Simulation summary

monoclinic zirconia, sulfur on the oxygen site, 3-fold Zr-coordinated O site, mean distance 2.09 Å, total magnetic moment 0 μB for q = +6 and 1 μB for q = +5, metastable configuration for q = +6
functional: r2SCAN
remark: it has rearranged away from the named sites; one charge is never the lowest (negative U); an unsure charge correction
mass-weighted displacement ΔQ between the charge states (+6/+5): 10.13 amu^½ Å
largest displacement of an atom between the charge states (+6/+5): 1.97 Å